Compound	Symmetry	Case	Theory	Result
(100) Pd8SbSe2 surface	C2/m, No. 12	d_slab = 13.9 Å	HISS	average DOS within approximately ±0.2 eV of the Fermi level 0.303 states/eV per atom
Mo2IrRh	Pmm2	neutral Mo vacancy (site 2 of 2), 32-atom cell	r2SCAN	average DOS within approximately ±0.4 eV of the Fermi level 0.808 states/eV per atom